Br1 I1 Na4 O1 (I4mm, No. 107) by HSE06 -> a-axis length 4.582 Å, c-axis length 15.58 Å, volumetric mass density 3.197 g cm⁻³, ⟨d$_{NN}$⟩ 2.521 Å
SnSi$_7$ (Amm2), +1.5% uniaxial strain along [001] by r2SCAN -> a-axis length 3.927 Å, unit-cell parameter b 7.864 Å, c-axis length 11.34 Å, volumetric mass density 2.990 g cm⁻³, ⟨d$_{NN}$⟩ 2.386 Å, d$_{min}$(Si–first shell) 2.338 Å